Crystal	Symmetry	Theory	Result
La3Pd7Ga4	C2/m	r²SCAN	shortest Pd–Ga distance 2.53 Å; shortest La–Pd distance 2.99 Å
MgV3O(PO4)3	P21/m	r²SCAN+U	shortest P–O distance 1.51 Å; shortest V–O distance 1.86 Å; shortest Mg–O distance 2.12 Å
BaIn2UBr8	P2/m	r²SCAN+U	shortest U–Br distance 2.72 Å; shortest In–Br distance 3.05 Å; shortest Ba–Br distance 3.20 Å
SnP15	P-1	r²SCAN+rVV10	P–P nearest-neighbor distance 2.18 Å; shortest Sn–P distance 2.77 Å
ScIrZn4	F-43m	r²SCAN	Zn–Zn nearest-neighbor distance 2.46 Å; shortest Ir–Zn distance 2.89 Å; shortest Sc–Zn distance 2.90 Å
Rb2NpI2Br4	I4/mmm	r²SCAN+U	shortest Np–Br distance 2.75 Å; shortest Np–I distance 3.02 Å; shortest Rb–I distance 3.94 Å
YMn2AsN	Cmcm	r²SCAN	shortest Mn–N distance 1.88 Å; shortest Mn–As distance 2.47 Å; shortest Y–N distance 2.59 Å
BaSrRh2Sn2	P4mm	r²SCAN	shortest Rh–Sn distance 2.67 Å; shortest Sr–Rh distance 3.25 Å; shortest Ba–Rh distance 3.46 Å
Sb2OTe2	C2/m	r²SCAN+rVV10	shortest Sb–O distance 2.01 Å; shortest Sb–Te distance 2.80 Å
Ba2Mg	Pnma	r²SCAN	shortest Ba–Mg distance 3.78 Å
V3Fe8Al	P3m1	r²SCAN	Fe–Fe nearest-neighbor distance 2.35 Å; shortest V–Fe distance 2.70 Å; shortest Fe–Al distance 2.76 Å
AgSbP2S6	P-1	r²SCAN+rVV10	shortest P–S distance 1.98 Å; shortest Ag–S distance 2.52 Å; shortest Sb–S distance 2.61 Å
Sr2Zn	Pnma	r²SCAN	shortest Sr–Zn distance 3.31 Å
Fr2AuCl4	P4/mmm	r²SCAN+rVV10	shortest Au–Cl distance 2.44 Å; shortest Fr–Cl distance 3.58 Å
Sr2RuZnN	P4/mmm	r²SCAN	shortest Ru–N distance 1.90 Å; shortest Sr–N distance 2.69 Å; shortest Sr–Zn distance 3.29 Å
Ba2PdSi3	Fmmm	r²SCAN	Si–Si nearest-neighbor distance 2.41 Å; shortest Pd–Si distance 2.46 Å; shortest Ba–Pd distance 3.46 Å
IrPdZnIn	Pmmm	r²SCAN	shortest Ir–Zn distance 2.73 Å; shortest Pd–In distance 2.73 Å
Ba3Al2(HPO3)6	R-3	r²SCAN	shortest H–P distance 1.40 Å; shortest P–O distance 1.51 Å; shortest Al–O distance 1.87 Å; shortest Ba–O distance 2.72 Å
LiCuThSe3	Cmcm	r²SCAN	shortest Cu–Se distance 2.43 Å; shortest Th–Se distance 2.90 Å; shortest Li–Se distance 2.97 Å
Ba2Pd4Zn3Sn	P-4m2	r²SCAN	shortest Pd–Zn distance 2.59 Å; shortest Pd–Sn distance 2.67 Å; shortest Ba–Pd distance 3.39 Å
Tl3Mg2PaS6	C2/m	r²SCAN	shortest Mg–S distance 2.65 Å; shortest Pa–S distance 2.65 Å; shortest Tl–S distance 3.21 Å
Mn2TiSe3	Pm	r²SCAN+rVV10	shortest Ti–Se distance 2.49 Å; shortest Mn–Se distance 2.50 Å
MgMnRu2	P4/mmm	r²SCAN	shortest Mn–Ru distance 2.55 Å; shortest Mg–Ru distance 2.73 Å
LaEu2TaO6	C2/m	r²SCAN	shortest Ta–O distance 2.00 Å; shortest La–O distance 2.38 Å; shortest Eu–O distance 2.48 Å